Calculated properties

When Sr3Sc(BO3)3 in R-3, rhombohedral is calculated with r²SCAN, the rms displacement along one axis at 0 K (Sr) is 0.040 Å, the rms displacement along one axis at 0 K (Sc) is 0.040 Å, the rms displacement along one axis at 0 K (B) is 0.053 Å and the rms displacement along one axis at 0 K (O) is 0.059 Å.
We ran r²SCAN+U on MgMnInO4 in P4122, tetragonal and found that its rms displacement along one axis at 0 K (Mg) is 0.050 Å, its rms displacement along one axis at 0 K (Mn) is 0.037 Å, its rms displacement along one axis at 0 K (In) is 0.034 Å and its rms displacement along one axis at 0 K (O) is 0.054 Å.
When Ag3VSe2S2 in Cmm2, orthorhombic is calculated with r²SCAN+rVV10, the rms displacement along one axis at 0 K (Ag) is 0.055 Å, the rms displacement along one axis at 0 K (V) is 0.044 Å, the rms displacement along one axis at 0 K (Se) is 0.049 Å and the rms displacement along one axis at 0 K (S) is 0.056 Å.
When U3O8(OH)2 in P-1, triclinic is calculated with r²SCAN, the rms displacement along one axis at 0 K (U) is 0.028 Å, the rms displacement along one axis at 0 K (O) is 0.065 Å and the rms displacement along one axis at 0 K (H) is 0.153 Å.
When CuGaTeS in Cc is calculated with r²SCAN, the rms displacement along one axis at 0 K (Cu) is 0.052 Å, the rms displacement along one axis at 0 K (Ga) is 0.044 Å, the rms displacement along one axis at 0 K (Te) is 0.037 Å and the rms displacement along one axis at 0 K (S) is 0.050 Å.
We ran r²SCAN on Ba3Zr2O7 in I4/mmm and found that its rms displacement along one axis at 0 K (Ba) is 0.037 Å, its rms displacement along one axis at 0 K (Zr) is 0.032 Å and its rms displacement along one axis at 0 K (O) is 0.065 Å.
We ran r²SCAN on MgPtSi in Pnma, orthorhombic and found that its rms displacement along one axis at 0 K (Mg) is 0.060 Å, its rms displacement along one axis at 0 K (Pt) is 0.034 Å and its rms displacement along one axis at 0 K (Si) is 0.049 Å.
We ran r²SCAN on Mn3Ni20P6 in Fm-3m, cubic and found that its rms displacement along one axis at 0 K (Mn) is 0.046 Å, its rms displacement along one axis at 0 K (Ni) is 0.043 Å and its rms displacement along one axis at 0 K (P) is 0.042 Å.